formula, case, theory, remark, transition level above valence band of 4H-SiC (+1/0) [eV]
"B substituting for C, plus added H, near the SiO₂/4H-SiC(11-20) interface", 2.2 Å into the 4H-SiC from interface 1, HISS, one site in one model; a metastable level in HSE06; the same calculation in HSE06 missed its lab check, 0.46